According to DFT-HSE06, TaV₇ (I4/mmm) has a formation energy from the elements of 0.0 eV atom⁻¹.